Calculated properties

Within r²SCAN, ScRuPdZn (space group #47) is found to have a real dielectric function ε1(633 nm) of 4.0 and an Im(ε) at 633 nm of 24.
NiRh₆Ir₅ (space group #65) was studied in r²SCAN, where its real dielectric function ε1(633 nm) equals -33 and its Im(ε) at 633 nm equals 37.
Within r²SCAN, Sr₄Ag₂O (space group #139) is found to have a real dielectric function ε1(633 nm) of -4.8 and an Im(ε) at 633 nm of 5.1.
Within r²SCAN, SrMgRh (space group #139) is found to have a real dielectric function ε1(633 nm) of -4.5 and an Im(ε) at 633 nm of 12.
Within r2SCAN+rVV10, NbWS4 (space group Pm) is found to have a real dielectric function ε1(633 nm) of 11 and an Im(ε) at 633 nm of 0.58.
NbVB4 (space group Immm) was studied in r²SCAN, where its real dielectric function ε1(633 nm) equals -14 and its Im(ε) at 633 nm equals 18.
ScAu₂Zn₄ (space group #136) was studied in r²SCAN, where its real dielectric function ε1(633 nm) equals -5.8 and its Im(ε) at 633 nm equals 20.
CaCo₂PtSi₂ (space group #74) was studied in r²SCAN, where its real dielectric function ε1(633 nm) equals -0.80 and its Im(ε) at 633 nm equals 19.
Within r²SCAN, La₄Zn₂O (space group #139) is found to have a real dielectric function ε1(633 nm) of -0.24 and an Im(ε) at 633 nm of 21.
Ca₂MgZn₃Al₄ (space group #115) was studied in r²SCAN, where its real dielectric function ε1(633 nm) equals -3.3 and its Im(ε) at 633 nm equals 25.
Within r²SCAN, La2RuAgC (space group P4/mmm) is found to have a real dielectric function ε1(633 nm) of -5.8 and an Im(ε) at 633 nm of 20.
Hf₄ZrPd (space group #123) was studied in r²SCAN, where its real dielectric function ε1(633 nm) equals -4.2 and its Im(ε) at 633 nm equals 20.
Ag₅Al (space group #8) was studied in r²SCAN, where its real dielectric function ε1(633 nm) equals -21 and its Im(ε) at 633 nm equals 11.
Within r²SCAN, Co₂CrGe Heusler alloy is found to have a real dielectric function ε1(633 nm) of 19 and an Im(ε) at 633 nm of 17.
Sr₃In₄Sn₄ (space group #71) was studied in r²SCAN, where its real dielectric function ε1(633 nm) equals -5.3 and its Im(ε) at 633 nm equals 23.
ScRhAu (space group #194) was studied in r²SCAN, where its real dielectric function ε1(633 nm) equals 2.8 and its Im(ε) at 633 nm equals 29.
Sc5W2C7 (space group Cmmm) was studied in r²SCAN, where its real dielectric function ε1(633 nm) equals 8.6 and its Im(ε) at 633 nm equals 13.
La2AgZn5 (space group Cmcm) was studied in r²SCAN, where its real dielectric function ε1(633 nm) equals -7.0 and its Im(ε) at 633 nm equals 17.
Ba₃Rh₂Ga₉ (space group #71) was studied in r²SCAN, where its real dielectric function ε1(633 nm) equals -1.8 and its Im(ε) at 633 nm equals 18.
SrPd₆Al₁₂ (space group #166) was studied in r²SCAN, where its real dielectric function ε1(633 nm) equals 1.3 and its Im(ε) at 633 nm equals 29.
Within r²SCAN, SrPt₂Al (space group #166) is found to have a real dielectric function ε1(633 nm) of -7.1 and an Im(ε) at 633 nm of 12.
Within r²SCAN, PtPS (space group #198) is found to have a real dielectric function ε1(633 nm) of 2.9 and an Im(ε) at 633 nm of 3.3.
La₃Pt₂In₃ (space group #189) was studied in r²SCAN, where its real dielectric function ε1(633 nm) equals -7.3 and its Im(ε) at 633 nm equals 14.
Within r²SCAN, YZrZn (space group #63) is found to have a real dielectric function ε1(633 nm) of 2.9 and an Im(ε) at 633 nm of 19.